We ran r2SCAN on the point defect P_O in ZnCr2O4 (I4_1/amd) (sublattice concentration 1/16) and found that its net spin moment of the cell is 1 μB and its largest spin moment on one atom is 2.450 μB. We ran r2SCAN+rVV10 on Cl substituting for S in W2STe3 (P3m1) (1 in 4) and found that its theoretical widest gap near the Fermi level is 0.447 eV and its theoretical gap between filled and empty levels is 0.000 eV. We ran TPSS on CoNi2Si6 (Immm) and found that its theoretical band gap is 0.00 eV. We ran r2SCAN on the point defect Si_Al (next to 3 As and 1 Sb) in Al3PAsSb (P3m1) (dopant: Si, 8.33%) (remark: doubtful) and found that its net spin moment of the cell is 0.443 μB and its largest spin moment on one atom is 0.074 μB. We ran r2SCAN on the (11-20) surface of B2NP (R3m) (7.2 Å film) and found that its theoretical smallest direct gap is 1.217 eV. We ran PBEsol on K2AgInBr6 (Fm-3m) and found that its density is 4.087 g/cm³, its mean distance to the nearest neighbour is 2.914 Å, its lattice constant a is 10.82 Å and its mean distance from K to its 12 nearest neighbours is 3.827 Å. When Cd2ZnTe3 (Cmc2_1) is calculated with MACE-MPA-0 (machine-learned potential), the shear modulus (Hill average) is 14.45 GPa, the Young's modulus (Hill average) is 38.42 GPa, the Poisson's ratio (Hill average) is 0.330, the longitudinal speed of sound in a polycrystal is 3.236 km/s, the transverse speed of sound in a polycrystal is 1.631 km/s and the elastic Debye temperature is 167.6 K. We ran PBEsol on LaIr3 (R-3m) and found that its density of states within about 0.4 eV of the Fermi level is 0.889 states/eV per atom. We ran PBE on Pb5S4Se (R-3m) (remark: doubtful) and found that its mean electron mass is 0.15 electron masses. We ran HSE06 on the (11-20) surface plane of AgInAsI (R3m) (8.6 Å thick film) and found that its theoretical smallest direct gap is 2.113 eV. When the (110) surface of WAl4 (I4/m) (9.3 Å film) is calculated with PBE, the work function is 4.13 eV. We ran AM05 on ScAlN2 (P3m1) and found that its theoretical widest gap near the Fermi level is 3.276 eV and its theoretical gap between filled and empty levels is 3.276 eV. When the (11-20) surface plane of InScZnO4 (R3m) (6.8 Å thick film) is calculated with PW91, the electron affinity is 3.43 eV. When a film with its surfaces parallel to the (0001) planes of MgTiO3 (t ≈ 9 Å, outermost Mg atoms replaced with Sn) is calculated with HSE03, the electron affinity is 2.59 eV. When a sheet of GeSb2Se2Te2 (R3m) (1 layer) is calculated with LDA (remark: doubtful), the electron affinity is 4.70 eV. We ran PBE on La4N3HF2 (Pm) (remark: doubtful) and found that its hole mass (harmonic mean over directions) is 1.204 m_e.